Simulation summary

DFT-r2SCAN predicts that Zr5Al4 (P63/mcm, no. 193) has a net moment of 0.0 μB/atom.

DFT-r2SCAN predicts that KPd5Pb3 (P4/mmm, no. 123) has a net moment of 0.0 μB/atom.

r2SCAN+rVV10 predicts that CsN3 (Pnma) has a net moment of 0.0 μB/atom.

DFT-r2SCAN predicts that Rb2ScInO4 (P-3m1, no. 164) has a net moment of 0.0 μB/atom.

r2SCAN+rVV10 gives Cs2BeO2 (P21/c, no. 14) a net moment of 0.0 μB/atom.

DFT-PBE gives Gd3Y2Pt2Sb (I-42m) a net moment of 2.7 μB/atom.

DFT-r2SCAN gives TaW2B4 (Immm, no. 71) a net moment of 0.0 μB/atom.

r2SCAN+rVV10 predicts that NaPb3 (Pm-3m, no. 221) has a net moment of 0.0 μB/atom.